interstitial carbon near the 4H-SiC(0001)/Al2O3 interface, 4.0 Å into the amorphous Al2O3 from interface 2, the C face, (000-1), of 4H-SiC against Al2O3, bonded to 1 Al + 2 O at charge +2, bonded to 5 Al at charge -4 / TASK (remark: one site in one model; includes a wider rearrangement of the stack; the defect moves or rebonds away from this site; its depth differs with its charge; the same calculation in HSE06 missed its lab check) / (-3/-4) charge transition level above the VBM of 4H-SiC 2.34 eV
C on Si's site near the interface of SiO2 on 4H-SiC(1-100), 0.3 Å into the amorphous SiO2 from interface 1, at a site bonded to 1 C + 3 O / HISS (remark: one site in one model; one charge is only metastable; involves a charge that breaks a bond of the interface's own; the same calculation in HSE06 missed its lab check) / (0/-1) charge transition level above the VBM of 4H-SiC 4.43 eV